Calculated properties

YInTe<sub>2</sub> in No. 166 by r2SCAN+rVV10 → shear elastic modulus 22 GPa, E 54 GPa
Sb<sub>3</sub>AsO<sub>6</sub> in No. 2 by r2SCAN+rVV10 → ρ 5.35 g/cm^3, formation energy ΔE<sub>cp</sub> relative to the most competing phases 18 meV atom⁻¹, crystal binding energy relative to isolated atoms 4.26 eV per atom
Ni<sub>2</sub>FeS<sub>3</sub> in No. 189 by r2SCAN with the gap of HSE06, with independent particles → imaginary part of the film's refractive index at 193 nm 1.38, index of refraction of the film at 193 nm 2.41
KPaO3 in R-3c by r2SCANh → formation energy per atom -3.4 eV per atom
BaTh2GeNb2O12 in C2/c, temperature: 600 by Boltzmann equation in r2SCAN → ⟨Γ/ω⟩ (phonon BTE, r2SCAN, 600 K) 8.26 %
Sc<sub>3</sub>InS<sub>6</sub> in No. 146 by r²SCAN → bulk modulus K 86 GPa
MnGe7O16 in Immm, temperature: 300 by Boltzmann equation in r2SCAN → ⟨Γ/ω⟩ (phonon BTE, r2SCAN, 300 K) 0.83 %
Al<sub>20</sub>Si<sub>4</sub>P<sub>15</sub> in No. 51 by PBEsol → formation energy per atom -0.4 eV per atom
Sr<sub>2</sub>CuNiO<sub>4</sub> in No. 38 by r2SCAN+U → maximum local magnetic moment 1.58 μ_B, saturation magnetisation μ_0M_s 0.00 T, energy advantage of parallel spin alignment over the best alternative arrangement -94 meV per magnetic atom
Zr<sub>2</sub>Ge in No. 140 by PBEsol → formation energy per atom -0.8 eV per atom
AgZnPSe4 in I-4 by at 0 K, r2SCAN+rVV10 → max. clamped EO coefficient r<sub>ij</sub> 7.16 pm/V, n³r^S in the optimum orientation 125.2 pm/V, highest ratio of constant-strain n³r to relative permittivity along the field 12.46 pm/V
Tl<sub>2</sub>Pb<sub>2</sub>O<sub>3</sub> in No. 199 by HSE06 with spin-orbit coupling → HSE06 spin splitting at the conduction band minimum 12 meV, valley splitting at the valence band maximum (HSE06) 0.000 meV, direct–fundamental bandgap difference ΔE<sub>g</sub> in HSE06 with SOC 0.13 eV